Calculations on intermetallic V5Mo (space group P4/mmm) with RPA@r2SCAN yield a formation energy per atom of -0.03 eV atom⁻¹. Calculations on LiLuAg (space group P-62m) with SevenNet-l3i5 (machine-learned potential) (remark: doubtful: it relaxed to a cell whose proportions differ from the given one's by over 8%) yield an atomic volume of 20.9 Å³/atom. Calculations on intermetallic BaPt2Cd2 (space group I4/mmm) (at 3 GPa) with MACE-MPA-0 (machine-learned potential) yield a lowest zone-centre optic mode frequency (negative when imaginary) of 59.57 1/cm. Calculations on CdGeBr6 (space group R-3) (on the lattice of CdSiBr6) with r2SCAN+rVV10 yield a calculated smallest direct gap of 0.949 eV. With r2SCAN, we obtain for SbAsN6 (space group R3) (+1% uniaxial strain along [11-20]) an average Poisson strain of -0.314 %. With r2SCAN, we obtain for CsNa2YCl6 (cesium sodium yttrium chloride) (space group R3) a lowest zone-centre optic mode frequency (negative when imaginary) of 38.42 1/cm, an average high-frequency dielectric constant of 2.538, a directionally averaged long-wavelength refractive index of 1.593 and a Δn (ne − no) of -0.007. Calculations on intermetallic CoPt2 (space group C2/m) with PBEsol+DMFT yield a largest long-lived d-shell local moment in the paramagnetic state of 1.302 Bohr magnetons, a maximum instantaneous local moment of a d shell of 1.807 Bohr magnetons and a quasiparticle mass enhancement of 2.340. Calculations on intermetallic Hf2ZrAl3 (space group Cmmm) with r2SCAN yield an atomic volume of 18.8 Å³/atom. With LDA, we obtain for LaInAl2N4 (lanthanum indium aluminum nitride) (space group I-4) an electron effective mass m* of 0.22 m_0. Calculations on Al5In2As6Sb (space group R3m) (-0.75% biaxial strain in the (0001) plane) with r2SCAN yield a lowest zone-centre optic mode frequency (negative when imaginary) of 27.58 1/cm. With LDA, we obtain for Bi2Te2Se (space group P2_1/m) an atomic volume of 31.9 Å³/atom. Calculations on CdBaCO3F2 (space group P6_3/m) with SevenNet-0 (machine-learned potential) yield an elastic constant C44 of 15.90 GPa, a Hill-averaged Poisson ratio of 0.315, an isotropic aggregate VP of 3.800 km s⁻¹, a polycrystalline transverse sound velocity of 1.975 km s⁻¹ and a ΘD (elastic) of 272.4 K.